Computed values

tetragonal MnFePb2 (space group P4/mmm)
functional: PET-OMat-S (machine-learned potential)
remark: doubtful: it relaxed to a cell whose proportions differ from the given one's by over 8%
formation enthalpy: 0.58 eV/atom

triclinic InSeO3F (space group P-1)
functional: MN15
energy at which optical absorption first reaches 10 per micrometre: 7.656 eV
optical reflectivity at a wavelength of 589 nm: 7.159 %
n(589 nm): 1.731
imaginary part of the refractive index at 589 nm: 0.000
n(193 nm): 1.991
imaginary part of the refractive index at 193 nm: 0.000

rhombohedral AgRu (space group R-3m)
functional: HSE06
remark: doubtful: it includes the strain energy of another functional's geometry
formation enthalpy: 0.69 eV/atom

monoclinic Ta4Mo3 (space group C2/m)
functional: PBEsol
near-Fermi-level density of states (DOS, window half-width ≈ 0.2 eV): 0.685 states/eV per atom

orthorhombic BaNiGe2 (space group Cmcm)
functional: MACE-MPA-0 (machine-learned potential)
volume: 22.2 A^3/atom

tetragonal Nb2Se (space group P4/nmm), under biaxial strain of +2% in the (001) plane
functional: r²SCAN+D3(BJ)
a: 3.450 angstrom
c lattice constant: 9.711 angstrom
mass per unit volume: 7.609 g/cm3
average nearest-neighbor distance ⟨dNN⟩: 2.717 angstrom
shortest bond length from Nb to its first coordination sphere: 2.685 angstrom
longest Nb–neighbour distance in the first coordination sphere: 3.450 angstrom

Ge2Bi2Se5, 2D sheet
functional: r2SCAN
electron effective mass: 0.13 m₀

rhombohedral Ru2NiAl4 (space group R-3m)
functional: vdW-DF3-opt1
computed band gap: 0.00 eV

cubic Sr2NiTaO6 (space group Fm-3m), non-spin-polarized
functional: r2SCAN
volume: 12.0 A^3/atom

tetragonal URuIn5 (space group P4/mmm)
functional: PBEsol
remark: not the ground state; without LO-TO splitting
highest optical phonon frequency at Γ: 211 cm⁻¹

monoclinic Sc2Cu6Ge (space group C2/m), +3% [100] uniaxial strain, lateral dimensions fixed
functional: r2SCAN
near-Fermi-level density of states (DOS, window half-width ≈ 0.2 eV): 0.513 states/eV per atom
applied uniaxial stress (σ > 0 for tension): 5.720 GPa

CaMgPd2Si2 (space group P-3m1), -0.5% uniaxial strain along [11-20]
functional: PBEsol+DMFT
long-time d-shell moment in the paramagnet (maximum over sites): 0.000 μB
largest instantaneous d-shell magnetic moment: 0.674 μB
quasiparticle mass renormalization: 1.006

tetragonal Nb2VW (space group P4/mmm)
functional: HSE06
computed band gap: 0.00 eV

TaCoSe5 (space group Cmcm), +2.25% uniaxial strain along [100], other dimensions held
functional: HISS
computed band gap: 0.00 eV

Ba2Sr4N3H3 (space group C2/m)
functional: r2SCAN
electron effective mass: 0.59 m₀

rhombohedral MgTi2TaO6 (space group R3), under biaxial strain of +0.8% in the (0001) plane
functional: PBEsol
volume: 10.6 A^3/atom